crystal  symmetry  theory  remark  E_f [eV per atom]
Pb2SSe  R-3m  r2SCAN  doubtful: it includes the strain energy of another functional's geometry  -0.67